DFT results

Q: What does RPBE ΔSCF on r2SCAN+rVV10 geometries give for a surface Mo atom (bonded to H and 10 Mo; level with the adsorbate-free surface's top heavy atom; one of 6 alike) beside reacted PH3 (split into P (on Mo) and 3 × H (on Mo)) on uncovered (110) face of molybdenum (coverage 0.89 per nm²) (remark: its lab check passed, but had no case like this; other products may be lower)?
A: The Mo 3d5/2 binding energy (referenced to the Fermi level, calibrated to one measured line) is 227.72 eV and the E$_{B}$(Mo 3d5/2) − E$_{B}$(substrate Mo 3d5/2) is -0.18 eV.